Computed values

We ran rev-vdW-DF2 on RuOF4* → RuF4* + O* on Ru(0001) precovered with 7.9 NH/nm² (in-plane cell area 1.02 nm²) (remark: the layer rearranges into a higher form than its reference, and a lower one may exist) and found that its length of the breaking Ru-O bond in the transition state is 2.83 Å, its ν_imag of the transition state (magnitude, slab frozen) is 66 cm^-1, its net Bader charge of the adsorbate at the transition state is -1.94 e and its ZPE correction to Ea,fwd is -0.03 eV.